Computed values

HISS predicts that a Si antisite on the C site next to Si-site Mg in 4H-SiC (on the quasi-cubic site of C and the quasi-cubic site of Si, net spin 1 μB at charge +3 and 2 μB at charge +2) (remark: it has rearranged away from the named sites; one charge is never the lowest (negative U); one vibration describes it poorly; such values missed their lab check) has a Huang–Rhys S of the final charge state +3 after a vertical transition at the geometry of charge state +2 of 22, an accepting-mode phonon energy ħΩ for charge state +3, along the +3/+2 configuration coordinate of 22 meV, a Huang–Rhys S of the final charge state +2 after a vertical transition at the geometry of charge state +3 of 29, an accepting-mode phonon energy ħΩ for charge state +2, along the +3/+2 configuration coordinate of 25 meV, a free-to-bound emission linewidth at 0 K (electron capture in charge state +3) of 0.30 eV and an emission linewidth at 0 K for hole capture by the +2 charge state of 0.28 eV.
HISS predicts that Be-site B in wurtzite BeO (total magnetization (μB): 0 for q = +1, 1 for q = 0) (remark: one charge is never the lowest (negative U); one vibration describes it poorly; from an extrapolated curve; such values missed their lab check) has a Huang–Rhys S of the final charge state 0 after a vertical transition at the geometry of charge state +1 of 50.
HISS gives Ag on Si's site in α-quartz SiO2 (space group P3221) (net spin 1 μB at charge -2 and 0 μB at charge -3, in a metastable form at charge -2) (remark: an unsure charge correction; one vibration describes it poorly; such values missed their lab check) a Huang–Rhys S of the final charge state -2 after a vertical transition at the geometry of charge state -3 of 97, an accepting-mode phonon energy ħΩ for charge state -2, along the -2/-3 configuration coordinate of 15 meV, a Huang–Rhys S of the final charge state -3 after a vertical transition at the geometry of charge state -2 of 47, an accepting-mode phonon energy ħΩ for charge state -3, along the -2/-3 configuration coordinate of 26 meV, a free-to-bound emission linewidth at 0 K (electron capture in charge state -2) of 0.49 eV and an emission linewidth at 0 K for hole capture by the -3 charge state of 0.51 eV.
HSE06 hybrid DFT predicts that interstitial O next to interstitial H in baddeleyite-type HfO2 (total magnetization (μB): 1 for q = -2, 0 for q = -3, metastable minimum for q = -3) (remark: one charge is never the lowest (negative U); the pair isn't bound at some charges; one vibration describes it poorly; such values missed their lab check) has a Huang–Rhys S of the final charge state -2 after a vertical transition at the geometry of charge state -3 of 45, an accepting-mode phonon energy ħΩ for charge state -2, along the -2/-3 configuration coordinate of 56 meV and an accepting-mode phonon energy ħΩ for charge state -3, along the -2/-3 configuration coordinate of 36 meV.
HISS gives Cl on P's site in zinc-blende GaP (space group F-43m) (net spin 1 μB at charge +1 and 0 μB at charge 0) (remark: one charge is never the lowest (negative U); one vibration describes it poorly; such values missed their lab check) a Huang–Rhys S of the final charge state +1 after a vertical transition at the geometry of charge state 0 of 110, an accepting-mode phonon energy ħΩ for charge state +1, along the +1/0 configuration coordinate of 14 meV, a Huang–Rhys S of the final charge state 0 after a vertical transition at the geometry of charge state +1 of 27 and an accepting-mode phonon energy ħΩ for charge state 0, along the +1/0 configuration coordinate of 19 meV.
HISS predicts that N on B's site in h-BN (space group P63/mmc) (net spin 0 μB at charge 0 and 1 μB at charge -1) (remark: a lower electronic state was found; the same atoms are lower as another defect; one vibration describes it poorly; such values missed their lab check) has a Huang–Rhys S of the final charge state 0 after a vertical transition at the geometry of charge state -1 of 38, an accepting-mode phonon energy ħΩ for charge state 0, along the 0/-1 configuration coordinate of 73 meV, an accepting-mode phonon energy ħΩ for charge state -1, along the 0/-1 configuration coordinate of 36 meV and an emission linewidth at 0 K for hole capture by the -1 charge state of 0.61 eV.
r2SCAN meta-GGA predicts that interstitial N in ZrHfO4 (space group Pc) (total magnetization (μB): 0 for q = +5, 1 for q = +4, metastable minimum for q = +4) (remark: a lower electronic state was found; one charge is never the lowest (negative U); an unsure charge correction; one vibration describes it poorly; one charge would lose its carrier to a band; a lower structure may be missing; such values missed their lab check) has a Huang–Rhys S of the final charge state +5 after a vertical transition at the geometry of charge state +4 of 18, an accepting-mode phonon energy ħΩ for charge state +5, along the +5/+4 configuration coordinate of 49 meV and an accepting-mode phonon energy ħΩ for charge state +4, along the +5/+4 configuration coordinate of 36 meV.
DD-r²SCAN gives Ga-site Na in β-Ga2O3 (on Ga bonded to 6 O at 2.00 Å on average, magnetization 0 μB per cell at charge 0 and 1 μB per cell at charge -1) (remark: a lower electronic state was found; one vibration describes it poorly; such values missed their lab check) a Huang–Rhys S of the final charge state 0 after a vertical transition at the geometry of charge state -1 of 29, an accepting-mode phonon energy ħΩ for charge state 0, along the 0/-1 configuration coordinate of 93 meV and an accepting-mode phonon energy ħΩ for charge state -1, along the 0/-1 configuration coordinate of 38 meV.